{"formula": "orthorhombic Al5As5GaP", "sg": "No. 25", "case": "neutral As vacancy (site 2 of 5), vs. pure elements, 24 atoms/cell", "xc": "GGA-PBEsol", "ΔE_f [eV]": 3.40}
{"formula": "orthorhombic Ga2InSb3 (0 1 0)", "sg": "No. 36", "case": "11.4 Å thin film", "xc": "TASK", "electron affinity [eV]": 3.74}
{"formula": "orthorhombic MgS3Zn2 (0 1 0)", "sg": "No. 44", "case": "17.4 Å thin film", "xc": "r²SCAN", "ionisation energy [eV]": 6.71}
{"formula": "tetragonal Ru5Si4Ti", "sg": "No. 123", "xc": "GGA-PBEsol", "bulk modulus B_0 [GPa]": 267}